DFT results

Bi$_{2}$IrO$_{5}$ (P2/c, No. 13) by r2SCAN+rVV10 => net magnetization 0.00 μB per atom
Cu$_{2}$Ge$_{2}$O$_{5}$ (Cmmm, No. 65) by DFT-r2SCAN => mean atomic volume 11.8 Å³ per atom
TmTe (thulium monotelluride) (P6$_{3}$/mmc, No. 194) by DFT-r2SCAN => E$_{f}$ -1.42 eV atom⁻¹
Ru$_{2}$OsO$_{6}$ (P4$_{2}$/mnm, No. 136) by DFT-r2SCAN => E$_{f}$ -1.17 eV atom⁻¹
SrReO$_{3}$ (Cmc2$_{1}$, No. 36) by DFT-r2SCAN => mean atomic volume 13.1 Å³ per atom
LaIn3O6 (P212121) by DFT-r2SCAN => mean atomic volume 13.8 Å³ per atom
In$_{2}$MoO$_{6}$ (P2/c, No. 13) by DFT-r2SCAN => mean atomic volume 12.1 Å³ per atom
LuFeGe$_{2}$(0 6 1) surface (Cmcm, No. 63), NSP calculation by DFT-PBEsol => work function φ 4.41 eV
Mo$_{7}$Si$_{3}$ (P4$_{2}$/mmc, No. 131) by DFT-r2SCAN => E$_{f}$ -0.26 eV atom⁻¹
ScIrTe3 (R-3) by r2SCAN+rVV10 => mean atomic volume 25.8 Å³ per atom
K$_{2}$Si$_{2}$B$_{6}$O (R$\bar{3}$m, No. 166) by DFT-HSE06 => theoretical band gap 3.23 eV
MoMn2C (Cmcm), (011) surface, no spin by DFT-PBEsol => surface energy per unit area 3.29 J m-2